Calculated properties

## fragmentation of surface-bound CH2CCHCCH into CH2CCHC and CH adsorbates on NiSi(010) (Ni and Si in the terminating layer, unit cell edges b < a < c)
r2SCAN+rVV10//rev-vdW-DF2 results
remark: not checked against measurements
reaction energy with each species adsorbed separately: 0.12 eV

## gaseous Ru(Me-amd)(CO)2, name: dicarbonyl(N,N'-dimethylacetamidinato)ruthenium
binary-encounter-Bethe (BEB) theory on Hartree-Fock orbitals with an ωB97M-V threshold results
remark: not checked against measurements; Hartree-Fock's electronic state may differ from DFT's
electron-impact ionization rate constant (Maxwellian EEDF, T_e = 2 eV): 8.6e-16 m³/s
electron-impact ionization rate constant (Maxwellian EEDF, T_e = 3 eV): 5.3e-15 m³/s
electron-impact ionization rate constant (Maxwellian EEDF, T_e = 5 eV): 3.1e-14 m³/s
electron-impact ionization rate constant (Maxwellian EEDF, T_e = 10 eV): 1.6e-13 m³/s

## gas-phase dissociation ZrCl2(OiPr)⁺ → ZrCl(OiPr) + Cl⁺
ωB97M-V//ωB97X-D3(BJ) results
remark: not checked against measurements; a ground state's spin is unsure
ΔE of dissociation at 0 K: 11.41 eV

## amorphous InGaZnO4, O atom (neighbours Ga at 1.80 Å (which has 4 O), Zn at 1.91 Å (4 O), In at 2.18 Å (5 O)), defect-free, quenched sample 1, 1 eV broadening, energy scale calibrated to ZnO's measured peak
LAK with a full core hole on r2SCAN geometries results
remark: not checked against measurements; a learned potential made the glass
oxygen K-edge photoabsorption cross section at peak 1 of 4: 0.99 Mb
O K-edge XANES peak height (absolute cross section, 2nd of 4 peaks): 0.80 Mb
O K-edge absorption cross section at the 3rd of 4 peaks: 0.63 Mb
σ_peak (O K-edge, peak 4 of 4): 0.39 Mb

## the reaction cyclo[C(C(C)2)CHCHC(CH2)CHCH]* → cyclo[C(CC)CHCHC(CH2)CHCH]* + C* on Ru(0001)
harmonic transition-state theory on RPBE//rev-vdW-DF2 results
log10 of the rate constant of the forward reaction in s⁻¹ at 200 °C: 2.1
log10 of the rate constant of the forward reaction in s⁻¹ at 300 °C: 4.1
log10 of the rate constant of the forward reaction in s⁻¹ at 400 °C: 5.6
log10(k_rev/s⁻¹) at 300 °C, per site at unit coverages: 3.0

## non-crystalline HfO2 with 6.7 surface OH groups per square nanometer, reaction O-H* + Hf(NEtMe)4 → O-Hf(NEtMe)3* + HNEtMe (Hf(NEtMe)4 = tetrakis(ethylmethylamido)hafnium) at a full inhibitor layer of butanethiol (bound by BuSH + OH* → C4H9S* + H2O; 3.3 per nm²), 1.19 nm² periodic slab model
ωB97M-V//r2SCAN+rVV10 results
remark: not checked against measurements; a surface atom is drawn up, over an unknown barrier; one patch of a glass that a learned potential made; the separated products may be too high
energy of the separated products relative to the separated reactants: -0.41 eV

## amorphous 5:1:3 indium-gallium-zinc oxide, O atom (bonded to 3 In and 1 Zn at 1.98 to 2.22 Å), pristine structure from quench run 3
r2SCAN with semicore states results
remark: such values missed their lab check; a learned potential made the glass
¹⁷O quadrupolar coupling constant C_Q: 1.72 MHz

## asymmetric 26.5° grain boundary (7 -12 4)/(-13 -6 2) (Σ19) in fluorite CoSi2
r2SCAN results
excess volume per area, ΔV/A: 0.16 Å
nearest-neighbor Si-Si distance (shortest): 2.30 Å
nearest-neighbour Si–Co spacing (minimum): 2.16 Å
nearest-neighbor Co-Co distance (shortest): 2.48 Å

## adsorbate-free AlN(11-20), neutral Si atom on Al's site, computational cell spanning 1.07 nm^2
HSE06-D3(BJ)//r2SCAN+rVV10 results
remark: r2SCAN+rVV10 missed its lab check; includes a rearrangement of the surface; the reference has a trapped carrier, so it depends on that one's depth
segregation energy from the fifth atomic layer to the fourth atomic layer (negative if favourable): -0.23 eV

## zinc-doped P6₃mc GaN with 1.39% substitution on the gallium sublattice (6.1×10²⁰ dopant atoms/cm³), periodic dopants in charge state q = 0, undoped lattice parameters from r2SCAN
r2SCAN results
remark: not checked against measurements
average linear lattice expansion if the cell were free to relax: 0.023 %
stress-free strain along c: 0.066 %
linear strain transverse to c on releasing the cell constraint: 0.002 %
dopant lattice expansion coefficient β = (Δa/a)/N: 0.38 Å3
theoretical energy gap change attributable purely to doping-induced lattice strain: -0.007 eV

## zinc-blende GaAs (F-43m), H on As's site, charge -2, H relaxed off the site, like an interstitial beside a vacancy
HSE06 results
remark: from a small supercell, whose images affect the defect strongly; rough, as an atom is too loosely held to be harmonic
on-site spring constant k_min of hydrogen in the most compliant direction: 0.8 eV/Å²
intermediate principal on-site spring constant k_mid of hydrogen: 0.9 eV/Å²
on-site IFC of H (stiffest axis): 11.8 eV/Å²

## amorphous 3:1:1 indium-gallium-zinc oxide, O atom (bonded to 3 In and 1 Zn at 1.96 to 2.26 Å), pristine structure from quench run 1
r2SCAN results
remark: such values missed their lab check; a learned potential made the glass
¹⁷O quadrupolar coupling constant C_Q: -2.34 MHz
electric-field-gradient (EFG) asymmetry η: 0.32

## (NH2 + H)/AlN(10-10) at full coverage (one NH2 atop each surface Al, one H atop each surface N), band of the less bonded N-H stretch of hydrogen-bonded NH2 bonded to Al (one mode per cell) at the reacting site after the step N-H* + SiMe3(NMe2) → N-SiMe3* + HNMe2, slab model with a cell area of 0.9 nm²
rev-vdW-DF2 results
remark: the product may have lower forms
wave number (harmonic): 3482 cm⁻¹

## a shorted capacitor of tetragonal (P4mm) PbZr0.5Ti0.5O3 (001) between NbO2-ended SrNbO3(001) electrodes, 17 cation planes thick, ending in PbO, ordered alloy, cubic perovskite SrNbO3 strained to fit the film, abrupt single-domain model, at the interface that the polarization points toward
r2SCAN+rVV10 results
remark: not checked against measurements
areal number density of film O to electrode Nb contacts: 6.3 per nm²
minimum O(film)–Nb(electrode) interatomic distance d_min: 2.06 Å
mean separation of film O and electrode Nb atoms in contact across the interface: 2.09 Å
areal number density of film Pb to electrode Nb contacts: 25.2 per nm²
minimum Pb(film)–Nb(electrode) interatomic distance d_min: 3.48 Å
mean separation of film Pb and electrode Nb atoms in contact across the interface: 3.50 Å

## the reaction CHCCH* → CHC* + CH* on Al-terminated RuAl(100)
harmonic transition-state theory on rev-vdW-DF2 results
remark: this method missed its lab check on barriers
log10 of the rate constant of the forward reaction in s⁻¹ at 200 °C: -1.8
log10 of the rate constant of the forward reaction in s⁻¹ at 300 °C: 0.7
log10 of the rate constant of the forward reaction in s⁻¹ at 400 °C: 2.4
log10(k_rev/s⁻¹) at 300 °C, per site at unit coverages: 8.9

## amorphous Ga-Zn oxide (Ga:Zn = 1:2), O atom (neighbours Ga at 1.85 Å (which has 4 O), Zn at 1.89 Å (4 O), Zn at 1.93 Å (3 O); 3.22 Å from the defect) at an O vacancy holding one H (charge 0; as H on metal; the missing O was bonded to 1 Ga and 3 Zn; nearest metals Ga at 1.8 Å, Zn at 2.1 Å, Zn at 2.2 Å, Zn at 3.0 Å and Ga at 3.3 Å)
HSE06 on r2SCAN geometries results
remark: a learned potential made the glass; this form is never the stable one in HSE06
s-projected atomic spin population (PAW sphere): 0.007 electrons
p-orbital spin population in the atom's PAW sphere: 0.044 electrons